Calculated properties

At the HISS level, Ga-site W with added H close to the a-SiO2/a-InGaZnO4 interface (2.7 Å into the amorphous InGaZnO4 from interface 1) (remark: one site in one model; one charge is only metastable; the glass itself may hold the carrier; the passivant doesn't stay bonded at the defect; includes a wider rearrangement of the stack; an unsure charge correction; its depth differs with its charge; the same calculation in HSE06 missed its lab check) shows a transition level above valence band of amorphous InGaZnO4 (+4/+2) of 3.82 eV and a transition level above valence band of amorphous InGaZnO4 (+4/+1) of 3.57 eV.

According to HISS, an O vacancy with added S near the interface of amorphous Al2O3 on amorphous InGaZnO4 (0.7 Å into the amorphous InGaZnO4 from interface 2) (remark: one site in one model; a metastable level in HSE06; the glass itself may hold the carrier; a nearby site is lower; a lower state of another sort isn't counted; includes a wider rearrangement of the stack; the same calculation in HSE06 missed its lab check) has a transition level above valence band of amorphous InGaZnO4 (+2/+1) of 2.72 eV.